Computed values

HISS gives an O vacancy with added H and F near the interface of amorphous HfO2 on amorphous SiO2 (1.2 Å into the amorphous HfO2 from interface 1) (remark: one site in one model; a nearby site is lower; a lower state of another sort isn't counted; a lower structure may be missing; not checked against measurements) a H + F binding energy vs. free atoms, positive when bound, at fixed charge state +2 of 8.20 eV, a binding energy of H and F relative to the free atoms (positive = bound), Fermi energy at the VBM of amorphous HfO2 of 8.20 eV and an energy to remove one H and one F atom to the free-atom limit, Fermi level at the a-HfO2 midgap of 8.20 eV.

r²SCAN gives Fe_i in corundum (Al2O3) (spin magnetic moments of 0 and 1 μB in charge states +2 and +1, respectively, metastable in charge state +1) (remark: the spin is unsure; a lower electronic state was found; such energies were too low in their lab check) a classical (Franck-Condon) emission energy for radiative electron capture at charge +2 of 1.32 eV, a vertical optical transition energy for electron ionization at q = +1 of 4.47 eV, a vertical emission energy for radiative hole capture at charge state +1 of 2.68 eV and a vertical absorption energy for exciting a valence band electron to the defect at charge +2 of 5.83 eV.

r2SCAN+rVV10 gives an unsupported 8-cation-layer Hf0.5Zr0.5O2 (112) slab cleaved from the tetragonal P42/nmc phase (indexed with a = 3.6 Å, b = 3.6 Å, c = 5.2 Å, alternating Hf/Zr layers, coverage of 2 H2O per 37 Å² surface cell on each side) (remark: not checked against measurements; it may have no barrier to the lower form; sensitive to the arrangement of H; only metastable) an average bond length d_avg of O coordinated to 3 metal atoms at the surface with lower E_vac of 2.12 angstrom, a mean Bader charge on O atoms coordinated by 3 cations on the lower-vacuum-level face of -1.31 e, an average bond length d of OH with 1 cation neighbor on the lower-vacuum-level side of 2.06 angstrom, an average Bader charge of OH bonded to 1 cation on the surface with the lower vacuum level of -0.68 e, a mean length of the bonds from μ_2-OH to cations on the lower-vacuum-level face of 2.32 angstrom and an atoms-in-molecules (AIM) charge averaged over OH species bonded to 2 cations on the face with the lower-lying vacuum level of -0.73 e.

r2SCAN+rVV10 gives one Co atom adsorbed on two Nb monolayers grown pseudomorphically on Mo(110) (remark: functionals disagree on its spin; the added element's arrangement is assumed) a shortest distance to an Nb atom at the most stable adsorption site of 2.51 angstrom, a height above the topmost atom of the clean surface at the most stable adsorption site of 1.88 angstrom, a q_Bader at the most stable adsorption site of -0.40 e and an absolute Hirshfeld spin moment of the adatom at its most stable site of 1.88 Bohr magnetons.